{"formula": "the aqueous oxidation of the Ge-Ge bond of GeH2(GeH3)-GeH3 (a cluster model of germanium) by H2O2", "case": "4 further explicit waters, etchant at 1 mol/L, one-step oxidation", "xc": "PBE0-D3(BJ)/SMD//B3LYP-D4", "remark": "this method missed its lab check; the change with temperature is unreliable; another saddle is lower in this method; ωB97M-V's barriers for Ge and SiGe are far above those from measured etch rates", "base-10 logarithm of the per-bond Eyring rate in s⁻¹ at 80 °C and an etchant concentration of 1 mol L⁻¹": -11.6}
{"formula": "the aqueous cleavage of the Si-O bond of Si(OH)3-OSn(OH)3 (a cluster model of a silicate of Sn) by HF", "case": "3 further explicit waters, etchant at 1 mol/L, associative path", "xc": "r²SCAN-D4/SMD//B3LYP-D4", "remark": "this method missed its lab check; the change with temperature is unreliable; the metal has fewer neighbors than in many solids, so may react far more easily than its film; the metal may hold too few waters; forms with a further bridge, which can be much lower, were left out", "base-10 logarithm of the per-bond Eyring rate in s⁻¹ at 80 °C and an etchant concentration of 1 mol L⁻¹": 6.7}